RhRuPuLi (#216) was studied in r2SCAN meta-GGA, where its n(Rh 4d) per atom summed over filled states equals 8.2 and its occupied Rh 4d band center relative to the Fermi level equals -3.02 eV. Within r2SCAN meta-GGA, Na3GdC3O9 (#40) is found to have a n(Gd 5d) per atom summed over filled states of 1.2, a band center ε_5d − E_VBM of occupied Gd states of -3.73 eV, a n(Gd 4f) per atom summed over filled states of 7.1, a band center ε_4f − E_VBM of occupied Gd states of -2.71 eV, a n(C 2p) per atom summed over filled states of 1.4 and a band center ε_2p − E_VBM of occupied C states of -5.85 eV. Within r2SCAN meta-GGA, Ti4PTe5 (C2/m) is found to have a n(Te 5p) per atom summed over filled states of 4.4 and an occupied Te 5p band center relative to the Fermi level of -2.83 eV. SnPt2MgBa (#119) was studied in r2SCAN meta-GGA, where its n(Sn 5p) per atom summed over filled states equals 3.1 and its occupied Sn 5p band center relative to the Fermi level equals -3.38 eV. LaTlLi2O4 (#121) was studied in r2SCAN meta-GGA, where its n(Tl 6s) per atom summed over filled states equals 0.8, its band center ε_6s − E_VBM of occupied Tl states equals -4.79 eV, its n(Tl 6p) per atom summed over filled states equals 0.8, its band center ε_6p − E_VBM of occupied Tl states equals -2.09 eV, its n(La 5d) per atom summed over filled states equals 1.3 and its band center ε_5d − E_VBM of occupied La states equals -1.84 eV. Rh4Mg9Sc11 (#65) was studied in r2SCAN meta-GGA, where its n(Sc 3d) per atom summed over filled states equals 2.0, its occupied Sc 3d band center relative to the Fermi level equals -1.42 eV, its n(Rh 4d) per atom summed over filled states equals 8.5 and its occupied Rh 4d band center relative to the Fermi level equals -2.69 eV. Within r2SCAN meta-GGA, Ni19Si12 (#5) is found to have a n(Ni 3d) per atom summed over filled states of 8.9, an occupied Ni 3d band center relative to the Fermi level of -2.58 eV, a n(Si 3p) per atom summed over filled states of 3.0 and an occupied Si 3p band center relative to the Fermi level of -4.66 eV. PdLi (#187) was studied in r2SCAN meta-GGA, where its n(Pd 4d) per atom summed over filled states equals 9.5 and its occupied Pd 4d band center relative to the Fermi level equals -2.69 eV. Ir2Co (#63) was studied in r2SCAN meta-GGA, where its n(Co 3d) per atom summed over filled states equals 7.7, its occupied Co 3d band center relative to the Fermi level equals -2.72 eV, its n(Ir 5d) per atom summed over filled states equals 7.9 and its occupied Ir 5d band center relative to the Fermi level equals -3.80 eV. Cu4Sr2GeP3 (#115) was studied in r2SCAN meta-GGA, where its n(Cu 3d) per atom summed over filled states equals 9.7, its occupied Cu 3d band center relative to the Fermi level equals -3.26 eV, its n(Ge 4s) per atom summed over filled states equals 1.7, its occupied Ge 4s band center relative to the Fermi level equals -8.25 eV, its n(Ge 4p) per atom summed over filled states equals 3.1 and its occupied Ge 4p band center relative to the Fermi level equals -3.39 eV. Within r2SCAN+rVV10, Bi2Ga2Sr (#10) is found to have a n(Ga 4s) per atom summed over filled states of 1.2, an occupied Ga 4s band center relative to the Fermi level of -6.54 eV, a n(Ga 4p) per atom summed over filled states of 1.9, a n(Bi 6s) per atom summed over filled states of 1.6, an occupied Bi 6s band center relative to the Fermi level of -11.20 eV and a n(Bi 6p) per atom summed over filled states of 3.8. MnCd2CsBr8 (#2) was studied in r2SCAN+U+rVV10, where its n(Br 4p) per atom summed over filled states equals 5.5 and its band center ε_4p − E_VBM of occupied Br states equals -1.71 eV.